Simulation summary

When a defect pair of an In monovacancy and a Mo-for-In substitution in bixbyite indium oxide (space group Ia-3, No. 206) (at In sites with 6 O neighbors (average 2.18 Å) and 6 O neighbors (average 2.19 Å), spin moment 1 μB in the +1 charge state and 0 μB in the 0 charge state) is calculated with r²SCAN (remark: one charge is never the lowest (negative U); the host also self-traps holes; such energies were too low in their lab check), the E_abs for hole photoemission to the valence band from q = +1 (vertical) is 1.24 eV.
We ran DD-r²SCAN on a defect pair of an In-for-Hf substitution and a F-for-O substitution in baddeleyite-type hafnium oxide (O site, CN = 3 (Hf), d_avg = 2.08 Å, M = 1 μB (q = -1), 0 μB (q = -2)) (remark: one charge is never the lowest (negative U); it has rearranged away from the named sites; such values missed their lab check) and found that its vertical defect-to-conduction-band transition energy, initial charge -2 is 3.74 eV.